MnNBr3 [C2/m] | r²SCAN+U+rVV10 | m*e (∥ layers): 3.5 m_0 | electron density-of-states effective mass: 16 m_0 | NC (300 K): 1.6e+21 cm⁻³ | E(next same-spin CB) − E(lowest CB): 2.59 eV | hole eff. mass: 4.5 m_0 | in-plane hole effective mass: 3.0 m_0